Calculated properties

Calculations on As8Fe2NiRh (#2) with r²SCAN yield a bulk modulus B of 129 GPa.

Calculations on a (113) slab of NiSi3Zr3 (#12) (spin-restricted) with r²SCAN yield a surface formation energy of 1.99 J m-2.

Calculations on As2CuF2GaLa4 (#194) with r²SCAN yield a V/N of 23.7 Å^3/atom.

Calculations on MgPRu (#62) with r²SCAN yield a magnetic moment of 0.00 μB per atom.

Calculations on Sc7Zr11HgB34Bi (P3m1) with PBEsol yield a formation energy per atom of -0.98 eV/atom.

With PBEsol, we obtain for B12CaHf4Mo4Sn3 (#164) a formation energy per atom of -0.70 eV/atom.

With r²SCAN, we obtain for the (100) surface of Sc2ON (Fd-3m) a surface formation energy of 1.39 J m-2.

Calculations on cadmium cyanamide (CdCN2) (#166) with HSE06 yield a theoretical minimum direct energy gap of 3.68 eV, a theoretical fundamental gap including spin–orbit effects of 3.65 eV, a density of 4.75 g/cm3 and an energy above the lowest-energy combination of other phases of 99 meV/atom.

With r2SCAN+rVV10, we obtain for KN4Zr3 (#166) a magnetic moment of 0.00 μB per atom.

Calculations on a (11-20) slab of S4Ti3 (#176) (slab: large) with RPBE yield a RPBE adsorption energy of Cl of -1.52 eV, a ΔE_ads(OH) at the RPBE level of -1.36 eV and a RPBE adsorption energy of Cl relative to that of OH of -0.16 eV.

Calculations on Ba4Ga2HfO12Te (#166) with HSEsol yield a magnetic moment of 0.00 μB per atom.

Calculations on the (101) surface of Ti2RuBe (P4/mmm) with r²SCAN yield a work function of 3.95 eV.

Calculations on LiN5Sc2Ti2 (#5) with HSE06 yield a theoretical E_gap of 1.29 eV.

Calculations on BaCu8In7O15F (Cm) with HSE06 yield a theoretical E_gap of 1.69 eV.

Calculations on BiKMg2Te (#62) with HSE06+D3 yield a V/N of 31.4 Å^3/atom.

Calculations on Au7F48HgSb7Tc (#1) with r2SCAN+rVV10 yield a density of 6.07 g/cm3, an energy above the lowest-energy combination of other phases of 68 meV/atom and a cohesive energy (E_coh) of 3.49 eV/atom.